ordered HgSe₀.₇₅S₀.₂₅ (No. 215), +1.2% biaxial strain in the (001) plane; Stillinger-Weber (force field); volume per atom: 28 Å³ per atom
Sc₂AlN₃ (No. 71), on the lattice of Sc2GaN3; PBE; theoretical band gap Eg: 0.6 eV